Crystal; Method; Elastic constant C44 [GPa]; Elastic constant C55 [GPa]; Elastic constant C66 [GPa]
orthorhombic perovskite RhNdO3; r2SCAN meta-GGA; 47.7; 118; 80.9